Calculated properties

Calculations on the (100) face of strontium hafnium sulfide Sr2HfS4 [Pbam, #55] (10.9 Å slab) with hybrid DFT (HSE06) yield an ionization potential of 5.7 eV. With r²SCAN+D4, we obtain for a (010)-oriented SrBiO2Cl surface [P2_1/m, #11] (6.3 Å slab) an ionization potential of 5.4 eV. Calculations on the (100) surface of LaBiO3 [Pnma] (12.9 Å film) with hybrid DFT (HSE06) yield an ionization potential of 5.9 eV. With DFT-LDA, we obtain for a 2D form of tantalum tungsten rhenium sulfide TaWReS6 [Cm, #8] (thickness of 3 layers) (remark: doubtful) an ionization potential of 5.4 eV. With DFT (PBEsol), we obtain for the (100) surface of CsAlTe2 [I4/mcm] (13.4 Å film) an ionization potential of 5.2 eV. With rVV10, we obtain for a sheet of C3N2H4I [C2/m] (2 layers) an ionization potential of 5.6 eV. With WC, we obtain for the (11-20) face of strontium gold arsenide SrAuAs [P-6m2, #187] (8.9 Å slab) an ionization potential of 3.4 eV. With rev-vdW-DF2, we obtain for the (010) surface of Sr2Cu2HfSe5 [C2/m] (8.0 Å film) an ionization potential of 4.7 eV. With HISS, we obtain for a (11-20)-oriented Ca2H3Br surface [P-3m1, #164] (11.6 Å slab) an ionization potential of 4.1 eV. Calculations on a sheet of InGeTe [R-3m] (1 layer) with HSE06+D3(BJ) yield an ionization potential of 5.5 eV. With HSE03, we obtain for a (100)-oriented SrYSe2F surface [P4/nmm, #129] (8.1 Å slab) an ionization potential of 4.9 eV. With HSE06+D3(BJ), we obtain for a sheet of SrThBr6 [Pmma] (1 layer) an ionization potential of 7.4 eV. Calculations on a 2D form of ordered In0.5Ga0.5S0.75Se0.25 [Cm, #8] (thickness of 2 layers) with rev-vdW-DF2 (remark: doubtful) yield an ionization potential of 6.2 eV. With HSE06+D3(BJ), we obtain for a 2D form of Pt3Sn2SeS9 [Cm, #8] (1 ML) (remark: doubtful) an ionization potential of 6.4 eV. Calculations on the (100) face of lead mercury selenide PbHg4Se5 [Imm2, #44] (8.8 Å slab) with hybrid DFT (HSE06) yield an ionization potential of 5.5 eV. Calculations on the (100) face of rubidium lithium selenide RbLiSe [P4/nmm, #129] (16.0 Å slab) with DFT-LDA yield an ionization potential of 4.2 eV. Calculations on a 2D form of InSbSe3 [P3m1, #156] (1 ML) with DFT-LDA (remark: doubtful) yield an ionization potential of 5.3 eV. With DFT (PBEsol), we obtain for the (010) surface of V2Ti2O7 [P-1] (15.0 Å film) an ionization potential of 5.2 eV. Calculations on a (100)-oriented Sb6S2Te7 surface [C2/m, #12] (8.3 Å slab) with HSE12 yield an ionization potential of 5.2 eV. With r²SCAN+rVV10, we obtain for a 2D form of hafnium platinum sulfide Hf4PtS10 [C2/m, #12] (thickness of 2 layers) an ionization potential of 6.6 eV. Calculations on the (100) surface of Ag2AsSe3 [Imm2] (9.1 Å film) with DFT (PBEsol) yield an ionization potential of 5.2 eV. Calculations on a sheet of YHBrI [P-3m1] (1 layer) with DFT-LDA (remark: doubtful) yield an ionization potential of 6.3 eV. Calculations on the neutral Mg vacancy in a sheet of magnesium tin oxide MgSn3O4 (cell size N_atoms = 32) with SCAN+rVV10 (remark: doubtful) yield an ionization potential of 5.4 eV. Calculations on a 2D form of WSSe [Pnnm, #58] (1 ML) with r²SCAN+D3(BJ) yield an ionization potential of 5.5 eV. Calculations on a neutral Pb-on-Ge antisite in a sheet of PbGe2Br6 (27-atom cell) with hybrid DFT (HSE06) yield an ionization potential of 7.1 eV. With TASK, we obtain for the (11-20) surface of AlBAs2 [R3m] (9.2 Å film) an ionization potential of 5.2 eV. With DFT-LDA, we obtain for the (100) surface of Na2MgSnSe4 [I-4] (13.8 Å film) an ionization potential of 5.7 eV. With r²SCAN+rVV10, we obtain for a (100)-oriented Pb3Sn2SeTe4 surface [Imm2, #44] (8.9 Å slab) an ionization potential of 4.6 eV. Calculations on the (001) face of calcium manganese fluoride CaMnF6 [Fm-3m, #225] (12.1 Å slab) with DFT (PBEsol) yield an ionization potential of 7.8 eV. Calculations on the (010) face of titanium vanadium oxide TiVO4 [Imm2, #44] (3.8 Å slab) with DFT (r2SCAN) (remark: doubtful) yield an ionization potential of 5.0 eV. Calculations on a (010)-oriented Cu2CdGeSTe3 surface [Cm, #8] (12.7 Å slab) with DFT (PBEsol) yield an ionization potential of 4.9 eV. Calculations on the (010) face of strontium vanadium oxide SrV2O6 [C2/m, #12] (5.4 Å slab) with DFT (PBEsol) yield an ionization potential of 6.6 eV.